{"compound": "Ti₃CAs", "space_group": "No. 63", "method": "r2SCAN meta-GGA", "Drude plasma frequency [eV]": 3.1, "rms Fermi velocity √⟨v_F²⟩ [×10⁶ m/s]": 0.33, "logarithmic average phonon frequency ω_log [meV]": 30, "Allen–Dynes root-mean-square phonon frequency ω_2 [meV]": 37, "λ⟨(ħω)²⟩ [meV²]": 410, "phonon energy at which the cumulative electron-phonon coupling λ(ω) reaches half its total [meV]": 31}
{"compound": "CsCrCl3", "space_group": "C2/c", "method": "r2SCAN+U+rVV10 and HSE06", "centre of the most intense infrared absorption band [cm^-1]": 302, "band strength A of the most intense IR absorption [km/mol]": 134, "total integrated IR intensity [km/mol]": 535, "highest polar LO phonon frequency [cm^-1]": 332}
{"compound": "C₅H₄CuN₃O", "space_group": "No. 62", "method": "r2SCAN+rVV10", "average vibrational frequency of the copper atoms [cm^-1]": 147, "average vibrational frequency of the carbon atoms [cm^-1]": 851, "average vibrational frequency of the oxygen atoms [cm^-1]": 421, "average vibrational frequency of the nitrogen atoms [cm^-1]": 666, "average vibrational frequency of the hydrogen atoms [cm^-1]": 1677}
{"compound": "beta-Ag₂Te", "space_group": "No. 14", "experimental value": "Debye temperature 150 K (α, monoclinic, 80 K)", "method": "r2SCAN meta-GGA", "centroid of the phonon DOS [cm^-1]": 81, "equivalent Debye temperature for the first phonon frequency moment [K]": 156, "width of the largest phonon bandgap [cm^-1]": 0, "zero-point vibrational energy [meV atom⁻¹]": 15.1, "specific heat capacity at constant volume c_V (T = 298 K) [kJ/(kg K)]": 0.215}
{"compound": "TcCsO₄", "space_group": "No. 62", "system": "hole carriers", "method": "r2SCAN+SOC", "remark": "The holes are so heavy that they may hop rather than move in bands, which the calculation assumes", "Seebeck coefficient at 300 K and a carrier concentration of 1e+18 cm⁻³ [μV K⁻¹]": 800, "Seebeck coefficient at 300 K and a carrier concentration of 1e+19 cm⁻³ [μV K⁻¹]": 602, "Seebeck coefficient at 300 K and a carrier concentration of 1e+20 cm⁻³ [μV K⁻¹]": 404, "Seebeck coefficient at 300 K and a carrier concentration of 1e+21 cm⁻³ [μV K⁻¹]": 211}
{"compound": "ZnMg₂SeS₂", "space_group": "No. 36", "system": "hole carriers", "method": "HSE06+SOC", "Seebeck coefficient at 900 K and a carrier concentration of 1e+18 cm⁻³ [μV K⁻¹]": 756, "Seebeck coefficient at 900 K and a carrier concentration of 1e+19 cm⁻³ [μV K⁻¹]": 557, "Seebeck coefficient at 900 K and a carrier concentration of 1e+20 cm⁻³ [μV K⁻¹]": 361, "Seebeck coefficient at 900 K and a carrier concentration of 1e+21 cm⁻³ [μV K⁻¹]": 181}
{"compound": "MgCu₂SiTeSe₃", "space_group": "No. 8", "method": "r2SCAN meta-GGA", "Kurtz–Perry effective second-harmonic generation coefficient d_KP [pm/V]": 30.2, "maximum SHG coefficient d for parallel pump and harmonic polarizations [pm/V]": 62.2, "Miller's rule coefficient Δ [pm/V]": 0.098}
{"compound": "ZrYO₃", "space_group": "No. 5", "method": "r2SCAN meta-GGA", "highest polar LO phonon frequency [cm^-1]": 631}
{"compound": "Al₅Pd₄Ti", "space_group": "No. 123", "method": "r2SCAN meta-GGA", "maximum phonon frequency [cm^-1]": 338, "centroid of the phonon DOS [cm^-1]": 197, "equivalent Debye temperature for the first phonon frequency moment [K]": 378, "width of the largest phonon bandgap [cm^-1]": 0, "zero-point vibrational energy [meV atom⁻¹]": 36.6, "specific heat capacity at constant volume c_V (T = 298 K) [kJ/(kg K)]": 0.376}
{"compound": "Al₄GaAgS₈", "space_group": "No. 111", "system": "hole carriers", "method": "HSE06+SOC", "Seebeck coefficient at 600 K and a carrier concentration of 1e+18 cm⁻³ [μV K⁻¹]": 711, "Seebeck coefficient at 600 K and a carrier concentration of 1e+19 cm⁻³ [μV K⁻¹]": 513, "Seebeck coefficient at 600 K and a carrier concentration of 1e+20 cm⁻³ [μV K⁻¹]": 315, "Seebeck coefficient at 600 K and a carrier concentration of 1e+21 cm⁻³ [μV K⁻¹]": 122}
{"compound": "CuAu-ordered In₀.₅Ga₀.₅Sb", "method": "r2SCAN+rVV10", "square root of the c-axis mean-square displacement (MSD) of In at 298 K [Å]": 0.116, "rms displacement of In perpendicular to c at 298 K [Å]": 0.120, "square root of the c-axis mean-square displacement (MSD) of Ga at 298 K [Å]": 0.117, "rms displacement of Ga perpendicular to c at 298 K [Å]": 0.115, "square root of the c-axis mean-square displacement (MSD) of Sb at 298 K [Å]": 0.107, "rms displacement of Sb perpendicular to c at 298 K [Å]": 0.108}
{"compound": "Sr2Mg3H10", "space_group": "C2/m", "system": "electrons", "method": "r2SCAN+SOC", "peak τ-scaled power factor σS²/τ at 300 K [×10¹⁰ W/(m K² s)]": 7.0, "peak τ-scaled power factor σS²/τ at 600 K [×10¹⁰ W/(m K² s)]": 16, "peak τ-scaled power factor σS²/τ at 900 K [×10¹⁰ W/(m K² s)]": 26}